formula & system & method & remark & reaction barrier with respect to the adsorbed reactant [eV] & ETS relative to the separated reactants [eV] & activation energy of the reverse reaction, measured from the adsorbed products [eV] \\
\hline
fluorinated α-Al₂O₃(0001) with 15.3×10¹⁴ F/cm² & ligand transfer F* + AlCl3 → Cl* + AlFCl2, which hands Cl to a top Al atom (originally bonded to 3 O and 3 F), surface area of 1.37 nm² per cell & RPBE//r²SCAN+rVV10 & r2SCAN+rVV10 missed its lab check on barriers; a surface atom is also pulled from its site; this method's largest rise lies between other states & 1.43 & 1.79 & 0.74 \\